Computed values

[MACE-MPA-0 (machine-learned potential)] tetragonal HfZr₂SnO₈ [P-4m2]: atomic volume = 11.7 Å³/atom
[DFT-PBEsol] TiCoPtAl [Pmmm], -1.6% biaxial strain in the (001) plane: density of states within about 0.2 eV of the Fermi energy = 0.764 states/eV per atom, mean magnitude of the group velocity on the Fermi surface = 3.140 10⁵ m/s, spin polarization near the Fermi level = 21.72 %, maximum site-projected spin moment = 0.814 μ_B